Within HSE06, BaBF5 (Amm2, No. 38) is found to have a calculated band gap of 9.22 eV.
Bi3TeS3 (Cm, No. 8) was studied in N12, where its calculated band gap equals 0.00 eV.
The (10-10) surface of Sc3RhGa3Si2 (P-62m) (22.6 Å film) was studied in HSE06, where its calculated band gap equals 0.00 eV.
The (110) surface plane of Sn5Te6 (C2/m, No. 12) (12.4 Å thick layer) was studied in HSEsol, where its calculated band gap equals 0.00 eV.
CsSrBiBr6 (P312) was studied in HSE06, where its calculated band gap equals 4.49 eV.
The (100) surface plane of NiIn3 (P42/mnm, No. 136) (13.5 Å thick layer) was studied in HSEsol, where its calculated band gap equals 0.00 eV.
Within HSE06, TiPdGe (P63mc) is found to have a calculated band gap of 0.00 eV.
Within PBEsol, the (100) surface plane of ScNiC2 (P4/nmm, No. 129) (10.0 Å thick layer) is found to have a calculated band gap of 0.00 eV.
Within HSE06, the (001) surface plane of AuAg6Zn2 (C2/m, No. 12) (9.5 Å thick layer) is found to have a calculated band gap of 0.00 eV.
The (110) surface of Ba2Bi2S5 (C2/m) (9.7 Å film) was studied in r²SCAN, where its calculated band gap equals 1.65 eV.
Pb2ZnSnTe4 (P4/mmm, No. 123) was studied in PBEsol, where its calculated band gap equals 0.00 eV.
NbRhAs (Pnma, No. 62) was studied in LDA, where its calculated band gap equals 0.00 eV.
A sheet of HfPt4S2Se8 (Cm) (2 layers) was studied in HSE06+D3(BJ), where its calculated band gap equals 1.06 eV.
Within sX-LDA, kesterite Cu2ZnSiS4 (I-4) is found to have a calculated band gap of 3.06 eV. Experimentally, Cu2ZnSiS4 (α) has a band gap of 3.0 eV (approximate value).
Within HSE06, a (010) film of Mg2NiGa3 (about 8 Å thick (on the ordered crystal's own axes), with Li for the outermost Mg) is found to have a calculated band gap of 0.00 eV.
Within HSE06, a film with its surfaces parallel to the (001) planes of Cu2Al (~8 Å thick ({0001} of the parent hexagonal lattice)) is found to have a calculated band gap of 0.00 eV.
Fr5HF4 (I4/m) was studied in HISS, where its calculated band gap equals 4.16 eV.
Within r2SCAN+rVV10, a 2D sheet of MgBi2Te4 (R-3m, No. 166) (1L) is found to have a calculated band gap of 1.46 eV.
MgNi5AsP (C2/c, No. 15) was studied in HSE03, where its calculated band gap equals 0.00 eV.
Pd3ZnIn2 (P4/mmm, No. 123) was studied in LDA, where its calculated band gap equals 0.00 eV.
Within HSE12s, the (100) surface of MgZrRh (P4/nmm) (9.7 Å film) is found to have a calculated band gap of 0.00 eV.
The (100) surface of AgZn2GaO4 (I-42m) (9.6 Å film) was studied in HISS, where its calculated band gap equals 2.70 eV.
ordered In0.6Al0.4Sb (Imm2, No. 44) was studied in HSEsol, where its calculated band gap equals 0.94 eV.
The (110) surface plane of Ti3PN (Cmcm, No. 63) (9.1 Å thick layer) was studied in HSE06, where its calculated band gap equals 0.00 eV.
The (111) surface plane of L12 Pt3Sn (4.6 Å thick layer) was studied in r²SCAN, where its calculated band gap equals 0.00 eV.
The (100) surface plane of SrFeRhAs2 (I-4m2, No. 119) (7.9 Å thick layer) was studied in HSE06, where its calculated band gap equals 0.00 eV.
Within GW (G₀W₀@r2SCAN), Sr2CN2F2 (P-3m1, No. 164) is found to have a calculated band gap of 5.81 eV.
The (110) surface plane of elpasolite K2NaCrF6 (8.8 Å thick layer) was studied in HISS, where its calculated band gap equals 6.42 eV.
Within HSE12s, Ta2VO6 (P-31m, No. 162) is found to have a calculated band gap of 2.39 eV.
The (11-20) surface of La2FeCoO6 (R-3) (5.4 Å film) was studied in PBEsol, where its calculated band gap equals 0.00 eV.
Within HISS, the (010) surface plane of CsZnInP2 (C2/m, No. 12) (6.2 Å thick layer) is found to have a calculated band gap of 0.70 eV.
Within HSE06, KSeO4F (P-1, No. 2) is found to have a calculated band gap of 5.26 eV.